DFT results

At the a collision-limit estimate on PBE0-D3(BJ) with Lindemann falloff level, the gas-phase reaction Al(N(CH3)2)(CH3)2 → Al(CH3)2 + N(CH3)2 (remark: not checked against measurements) shows a log10 of an upper bound on the rate constant in s⁻¹ at 300 °C, in 100 Pa of N2 of -14.7.
According to DFT (PBEsol), the band of the bend of CH bonded to two C and Hf (mixed with the C-C stretch of CH bonded to two C and Hf; the highest in wavenumber of 8 such; one mode per cell) at the reacting site after the step O-H* + Hf(MeCp)2Me(OMe) → O-Hf(MeCp)2(OMe)* + CH4 on hydroxylated (0001) surface of α-Al2O3 at a bridging OH coverage of 15.3 nm⁻² (A_cell = 1.4 nm²) (remark: such values missed their lab check in r2SCAN+rVV10; the product may have lower forms) has a harm. freq. of 1404 cm⁻¹.
According to rev-vdW-DF2, the band of the O-H stretch of OH bonded to Si (one mode per cell) at the reacting site after the step O-H* + HfCl4 → O-HfCl3* + HCl on Si(100)-(2×1) with coadsorbed OH and H (one pair per dimer, all OH along one edge of the dimer row) (A_cell = 1.2 nm²) (remark: the product may have lower forms) has a mean bond length ⟨r⟩ of the stretching bonds of 0.974 Å.
At the HSE06-D3(BJ)//r²SCAN+rVV10 with a ωB97M-V cluster correction level, the reaction H(g) + Cl* → HCl(g) (abstraction by a radical) at a surface Si atom on chlorine-passivated silicon (001) 2×1 surface with one buried C atom just under the reaction site (lateral cell area of 2.36 nm²) (remark: not checked against measurements) shows an adsorption energy of the reactant before it reacts (negative values mean binding) of 0.01 eV, an overall reaction energy, from separated reactants to separated products of -0.22 eV, a reaction energy ΔE, separated reactants → adsorbed products (before desorption) of -0.46 eV and a desorption energy of the gas-phase product of 0.24 eV.
According to r2SCAN meta-GGA, a Ga atom (neighbours O at 1.93, 1.94, 1.98 and 1.98 Å; H at 1.74 Å; nearest metal In at 3.12 Å; 1.58 Å from the defect) at an O vacancy holding one H (charge +1; as H on metal; the missing O was bonded to 2 In and 1 Ga; nearest metals Ga at 1.6 Å, In at 2.2 Å, In at 2.6 Å, In at 3.2 Å and In at 3.6 Å) in amorphous oxide with a metal composition of In:Ga:Zn = 3:1:1 (remark: not checked against measurements; a learned potential made the glass; without the cell's charged background, about 0.2 eV higher per unit of positive charge; with the core hole its sign may differ) has a Ga 1s binding energy shift in the initial-state approximation, relative to the Ga mean in the pristine film of 0.66 eV and a defect-induced initial-state shift in the Ga 1s binding energy of the same atom of 0.34 eV.
At the harmonic transition-state theory on r²SCAN+rVV10//rev-vdW-DF2 level, the elementary step CHOH* → CH* + OH* on Al3Sc(111) with mixed Al/Sc termination (remark: the same calculation in rev-vdW-DF2 missed its lab check on barriers) shows a 200 °C forward rate constant, log10(k/s⁻¹) of 8.8, a 300 °C forward rate constant, log10(k/s⁻¹) of 9.6, a 400 °C forward rate constant, log10(k/s⁻¹) of 10.2 and a lg(k_rev/s⁻¹) at 300 °C, site-normalised, unit coverages of -4.7.
According to HSE06 hybrid DFT, Ni2SrP4 (Fddd) (crystal structure from r²SCAN, cell edges a, b, c in order of increasing length) has a Sharvin conductance per unit area through the (111) plane of 0.270 ×10¹⁵ S/m².
At the CCSD(T)//ωB97X-D3(BJ) level, dissociative electron ionisation of an isolated Al(O)H molecule giving neutral AlO, H⁺ and 2 outgoing electrons (remark: not checked against measurements) shows a thermochemical reaction threshold ΔE(0 K) of 16.76 eV.